{"formula": "Si", "case": "Sb–vacancy pair (E center), charge -2, spin 1/2, about D3d symmetry, nucleus: Si with 3 Si at 2.34 to 2.39 Å and 1 Sb at 2.82 Å, with the most spin, mean of 6 alike", "xc": "r2SCAN on HSE06 geometries", "remark": "probably depends on the cell's size; sensitive to the k-mesh; rough, as it's sensitive to the k-mesh; the isotropic part lacks core polarization", "isotropic ²⁹Si hyperfine coupling a [MHz]": -43.0, "axial ²⁹Si hyperfine coupling b (A∥ = a + 2b) [MHz]": -6.15}